DFT results

* a-InGaO (In:Ga = 3:1), O atom (bonded to 3 In and 1 Ga; 3.24 Å from the defect) at an O vacancy (charge 0; the missing O was bonded to 2 In and 2 Ga; nearest metals Ga at 1.7 Å, In at 2.3 Å, Ga at 2.4 Å, In at 2.5 Å and Ga at 3.5 Å): r²SCAN (remark: such values missed their lab check; a learned potential made the glass; the structure isn't a minimum in HSE06; it may ionize in a larger cell) ¹⁷O quadrupole coupling constant (C_Q) -3.33 MHz, EFG tensor asymmetry 0.59